beta-bismuth tetratitanate / G0W0@r2SCAN (with r2SCAN's spin-orbit coupling added) / smallest direct bandgap in single-shot GW (G₀W₀) with spin–orbit effects: 4.23 eV / calculated offset of the smallest direct gap above the band gap in G0W0 with SOC: 0.43 eV